Sr2SnTiO6 (space group I4/m) was studied in GGA-PBEsol, where its calculated smallest direct gap equals 3.102 eV.

Within HSE06@PBE, ordered Hg0.5Zn0.5S (space group R3m) ((0001) biaxial strain, ε = +2%) is found to have a calculated smallest direct gap of 1.259 eV.

Within r2SCAN+rVV10, a freestanding sheet of GeSb2S4 (uniaxial strain of +1.2% in the sheet plane, transverse to the shortest primitive vector) is found to have a calculated smallest direct gap of 0.471 eV.

ordered Sn0.25Si0.75 (space group P-4m2) (strained +1.2% in shear between [001] and [100]) was studied in LDA (remark: doubtful: the gap is so narrow that the bands may be crossed or inverted), where its calculated smallest direct gap equals 0.404 eV.

Within GGA-PBE, Sc3InN4 (space group P21/m) (-1.5% uniaxial strain along [100]) is found to have a calculated smallest direct gap of 0.912 eV.

When unstrained LaAlO3 (perovskite, R-3c) is measured, the band gap is 5.6 eV. cubic perovskite LaAlO3 (-3% uniaxial strain parallel to [110]) was studied in PBE+D3(BJ), where its calculated smallest direct gap equals 3.161 eV.

In experiments on unstrained ZnIn2Te4 (I-4), the smallest direct gap is 1.87 eV (reflectivity). Within LDA, ZnIn2Te4 (space group I-4) (-0.5% biaxial strain in the (001) plane) is found to have a calculated smallest direct gap of 0.826 eV.

Ba2ZrTiO6 (space group Pmm2) ((010) biaxial strain, ε = +1%) was studied in HSE, where its calculated smallest direct gap equals 4.288 eV.